Calculated properties

r2SCAN+rVV10 run on SbIF2 in Pmn21 finished: calculated energy band gap = 2.3 eV
DFT (r2SCAN) run on ThB4O8 in C2/c, monoclinic, (20-1) facet finished: specific surface energy = 1.1 J m⁻²
DFT (r2SCAN) run on Pd2Th3Ge4 in C2/m, monoclinic, (112) facet finished: work function = 3.6 eV
r2SCAN+rVV10 run on hexagonal antiperovskite Ba3SbN in P63/mmc, hexagonal, (10-11) facet (remark: may be polar) finished: specific surface energy = 0.7 J m⁻²
DFT (r2SCAN) run on SmPt4In in F-43m, (110) surface finished: specific surface energy = 1.4 J m⁻²
r2SCAN+rVV10 run on LaOs2B2 in I4/mmm finished: cell volume per atom = 16 A^3/atom
r2SCAN+U run on AlBe3CuO5 in R-3m, rhombohedral, (01-12) facet finished: ionization potential = 4.0 eV
DFT (r2SCAN) run on RhAlLa2O6 in Pmc21, orthorhombic, (411) facet finished: specific surface energy = 1.5 J m⁻²
DFT (r2SCAN) run on NiRh3O8 in Pmmm finished: largest atomic magnetic moment = 0.74 Bohr magnetons, μ0M = 0.00 T, magnitude of the spin polarization at the Fermi level = 0.00 %, energy of the lowest non-ferromagnetic order relative to the ferromagnetic state = -10 meV per magnetic atom
DFT (r2SCAN) run on MgGd2O2Se2 in R-3m, rhombohedral finished: density ρ = 6.69 g/cm3, cohesive energy (E_coh) = 5.73 eV per atom
DFT (r2SCAN) run on NiLaSi in P213, cubic, (201) facet, spin polarisation off finished: work function = 3.3 eV
r2SCANh run on TaCu16Y7O32 in C2, monoclinic finished: cell volume per atom = 11 A^3/atom
DFT (r2SCAN) run on Lu2O2(CO3) in C2/c, (11-2) surface finished: specific surface energy = 1.1 J m⁻²
r2SCAN+rVV10 run on Pd4HgSb12 in Im-3, (100) surface finished: specific surface energy = 0.7 J m⁻²
DFT (r2SCAN) run on Al2Ga2CuLi3Ge8N16 in P1, triclinic finished: density ρ = 5.15 g/cm3, energy relative to competing phases = 13 meV/atom, cohesive energy (E_coh) = 4.59 eV per atom
DFT (r2SCAN) run on W3Sc2Li2TeO16 in P2, monoclinic finished: ion-clamped dielectric constant (r²SCAN) = 4.40
DFT (r2SCAN) run on NaAgBeSiS4 in Pc, (230) surface (remark: perhaps lowered by a distortion) finished: specific surface energy = 0.4 J m⁻²
r2SCAN+rVV10 run on ordered W0.6Mo0.4O3 in P21/m, monoclinic finished: shear modulus μ = 56 GPa, E-modulus = 133 GPa
DFT (r2SCAN) run on Zr37N38 in R-3, rhombohedral finished: shear modulus μ = 158 GPa, E-modulus = 393 GPa
r2SCAN+rVV10 run on CuKS in Cmcm, orthorhombic finished: cell volume per atom = 26 A^3/atom
DFT (r2SCAN) run on La5Si4 in P41212, tetragonal (remark: the magnetic order is undecided) finished: largest atomic magnetic moment = 0.22 Bohr magnetons, μ0M = 0.09 T, magnitude of the spin polarization at the Fermi level = 23 %, energy of the lowest non-ferromagnetic order relative to the ferromagnetic state = 2 meV per magnetic atom
DFT (r2SCAN) run on Nb2Sr7O12 in R-3, rhombohedral, (10-14) facet finished: specific surface energy = 1.0 J m⁻²
r2SCAN+rVV10 run on Al3AsS3 in Pc, monoclinic finished: shear modulus μ = 29 GPa, E-modulus = 74 GPa
DFT (r2SCAN) run on RhSbTe in Pnma, orthorhombic, (100) facet finished: specific surface energy = 0.6 J m⁻²